Mg3ZnS4 (Pm-3m) (at 6 GPa) was studied in DFT-PBEsol, where its density equals 3.475 g/cm³, its mean distance to the nearest neighbour equals 2.516 Å and its shortest distance from Zn to another atom equals 2.516 Å.